Calculated properties

formula & symmetry & functional & remark & result \\
\hline
orthorhombic La2Pt9Al & Cmmm, No. 65 & r²SCAN & - & maximum ρλ over the transport axes 20.6 ×10⁻¹⁶ Ω m² \\
trigonal Fe2O(CO3)2 & P321, No. 150 & r2SCAN+U & - & per-atom electron population of the occupied Fe(3d) states 5.7; centroid of the occupied Fe 3d PDOS (E_VBM = 0) -4.89 eV; per-atom electron population of the occupied C(2p) states 1.4; centroid of the occupied C 2p PDOS (E_VBM = 0) -5.97 eV; per-atom electron population of the occupied O(2p) states 4.8; centroid of the occupied O 2p PDOS (E_VBM = 0) -3.03 eV \\
tetragonal CaMg6Si2 & P4/mmm, No. 123 & r²SCAN & - & N(EF) 0.37 per eV per atom \\
rhombohedral NiPSe3 (nickel phosphorus triselenide) & R-3, No. 148 & r2SCAN+rVV10 shifted to the HSE06 gap & - & calculated absorption onset relative to the band gap 0.09 eV; direct optical absorption onset E_onset at 10 μm⁻¹ 2.56 eV; direct optical absorption coefficient α at λ = 589 nm 0.00 per μm; theoretical maximum power conversion efficiency of a 0.5 μm thick solar cell from direct absorption 12.0 % \\
BaAsSe2 & C2 & r2SCAN+rVV10 & - & dE_g/dP -60.7 meV/GPa; calculated V(dE_g/dV) 1.92 eV; calculated hydrostatic deformation potential of the lowest direct gap (dE/d ln V) 1.55 eV; bulk modulus 31.6 GPa \\
orthorhombic Sc4PtAu3 & Pmmm, No. 47 & r²SCAN & metallic, and in good metals electrons carry most of the heat & Pugh ratio (K/G) 2.94; longitudinal wave speed cL 4.12 km/s; transverse sound velocity 1.99 km/s; average elastic wave velocity vm 2.24 km/s; Debye temp. 250 K; minimum lattice thermal conductivity κ_min 0.63 W/m·K \\
monoclinic Hf2TaC2 & C2/c, No. 15 & r²SCAN & - & Hf-5d N(EF) per eV per Hf atom 0.41; Ta-5d N(EF) per eV per Ta atom 0.51; C-2p N(EF) per eV per C atom 0.091 \\
hexagonal Sr5In2Al3Sn & P-6m2, No. 187 & r²SCAN & - & lightness in the CIE L*a*b* color space 78; a* value -1; CIELAB b* 2; chroma (C*ab) 2 \\
tetragonal Y3MgCu2 & P4/mmm, No. 123 & r²SCAN & - & Re εr at 633 nm wavelength -4.8; imaginary permittivity ε″ at 633 nm 11 \\
tetragonal CaRhAl5 & P4/mmm, No. 123 & r²SCAN & - & minimum rhodium–aluminum bond distance d_min 2.53 Å; Al–Al nearest-neighbor distance 2.68 Å; minimum calcium–aluminum bond distance d_min 3.00 Å \\
orthorhombic Co3Ga2Ge & Cmmm, No. 65 & r²SCAN & - & principal component of the electric field gradient at the gallium site 0.95 ×10²¹ V/m²; EFG asymmetry (Ga) 0.56; modulus of the gallium nuclear quadrupole coupling e²Qq/h 3.93 MHz; highest Ga NQR frequency 2.07 MHz; principal component of the electric field gradient at the germanium site -2.50 ×10²¹ V/m²; EFG asymmetry (Ge) 0.41 \\
orthorhombic Ge2ON2 & Imm2, No. 44 & r²SCAN & - & minimum germanium–oxygen bond distance d_min 1.76 Å; minimum germanium–nitrogen bond distance d_min 1.83 Å \\
La6RhIr2Au & R3 & r²SCAN & - & mean atomic volume 31 Å3/atom \\
monoclinic Cu2TiS3 & C2/m, No. 12 & r²SCAN & - & per-atom electron population of the occupied Cu(3d) states 9.7; centroid of the occupied Cu 3d PDOS (E_VBM = 0) -2.53 eV; per-atom electron population of the occupied Ti(3d) states 2.7; centroid of the occupied Ti 3d PDOS (E_VBM = 0) -3.03 eV; per-atom electron population of the occupied S(3p) states 4.7; centroid of the occupied S 3p PDOS (E_VBM = 0) -3.75 eV \\
monoclinic Y4GaTe2S & P2/m, No. 10 & r2SCAN+rVV10 & - & Drude plasma frequency 3.24 eV; root-mean-square Fermi velocity 5.21 ×10⁵ m/s; electrical resistivity times electron MFP 25.7 ×10⁻¹⁶ Ω m²; plasma frequency along the direction where it is lowest 2.67 eV; largest principal value of ωp 3.53 eV; figure of merit ρλ along the optimal transport axis 21.1 ×10⁻¹⁶ Ω m² \\
Ag2SiSe3 & Cc & r2SCAN+rVV10 & - & mh at 3° to the (100) plane normal 1.1 m_0; m*h,b 2.5 m_0; valence-band hole effective mass at an angle of 3° to c 4.0 m_0 \\
monoclinic CaGdAl3O7 & P21, No. 4 & r²SCAN & - & electron mass parallel to the a-axis 18 m_0; conduction-band effective mass along b 28 m_0 \\
monoclinic TcO3Cl & P21/c, No. 14 & r2SCAN+rVV10 & - & E_hull 0.0 meV per atom; cohesive energy of the solid 4.57 eV/atom; calculated density 3.36 g/cm^3 \\
tetragonal Ti2V2Ir & I4/mmm, No. 139 & r²SCAN & - & modulus of the vanadium nuclear quadrupole coupling e²Qq/h 4.07 MHz; highest V NQR frequency 0.868 MHz \\
hexagonal Ti4AlPN2 & P-6m2, No. 187 & r²SCAN & - & ratio of absorption cross-section to particle volume for a small sphere suspended in water at wavelengths of 400 to 700 nm 14 μm²/μm³; ratio of absorption cross-section to particle volume for a small sphere suspended in water at wavelengths of 700 to 1350 nm 5.0 μm²/μm³ \\
hexagonal Sc5Bi3 & P63/mcm, No. 193 & r²SCAN & - & N(EF) 0.62 per eV per atom \\
KGaPaBr6 & P-31c & r2SCAN+rVV10 shifted to the HSE06 gap & - & direct optical absorption onset E_onset at 1 μm⁻¹ 4.72 eV; calculated absorption onset relative to the band gap 1.33 eV; direct optical absorption onset E_onset at 10 μm⁻¹ 4.83 eV; direct optical absorption coefficient α at λ = 589 nm 0.00 per μm; theoretical maximum power conversion efficiency of a 0.5 μm thick solar cell from direct absorption 0.1 % \\
TiPdPt & Pnma & r²SCAN & - & rigidity modulus 56.0 GPa; Young's modulus E 154 GPa; Poisson's ratio ν 0.37; calculated density 12.7 g/cm^3; bulk modulus 201 GPa; A^U 0.44 \\
triclinic Ca2LaCu2GaO7 & P1, No. 1 & r²SCAN & - & electron m* at 2° relative to [110] 0.89 m_0; effective electron mass m*e (∥ [1−10]) 1.0 m_0 \\
triclinic KMo2(P2O7)2 & P-1, No. 2 & r2SCAN+U & - & E_hull 0.0 meV per atom; calculated density 3.39 g/cm^3 \\
tetragonal TaBe12 & I4/mmm, No. 139 & r²SCAN & - & Re εr at 633 nm wavelength 1.1; imaginary permittivity ε″ at 633 nm 21 \\
monoclinic Li3ZrCl7 & Cm, No. 8 & r2SCAN with spin–orbit coupling & - & energy separation of the spin-split valence bands 5 meV; conduction-band spin splitting Δc 0.00 meV \\
MgFePt2 & P4/mmm & r²SCAN & - & mean atoms-in-molecules (AIM) basin volume for Mg 5.3 Å^3; mean atoms-in-molecules (AIM) basin volume for Fe 9.6 Å^3; mean atoms-in-molecules (AIM) basin volume for Pt 22.2 Å^3 \\
tetragonal Hf2PtAg3 & P4mm, No. 99 & r²SCAN & - & formation enthalpy -0.4 eV/atom \\
trigonal KAgFe2Cl8 & P-3m1, No. 164 & r2SCAN+U+rVV10 & - & mean atoms-in-molecules (AIM) basin volume for K 22.7 Å^3; mean atoms-in-molecules (AIM) basin volume for Ag 18.9 Å^3; mean atoms-in-molecules (AIM) basin volume for Fe 11.2 Å^3; mean atoms-in-molecules (AIM) basin volume for Cl 34.0 Å^3 \\
LaAgF4 & P4/mmm & r2SCAN shifted to the HSE06 gap & - & ordinary index no at 589 nm (E ⊥ c) 1.61; RI at 589 nm (along c) 1.60 \\
orthorhombic Ta2WAu & Cmmm, No. 65 & r²SCAN & - & average net Bader charge per Ta atom 0.62 e; average net Bader charge per W atom -0.39 e; average net Bader charge per Au atom -0.86 e \\